Q: What does r²SCAN, with independent particles give for HfZr4C5 (I4/m)?
A: The film k at 365 nm is 1.79 and the film refractive index at 365 nm is 2.72.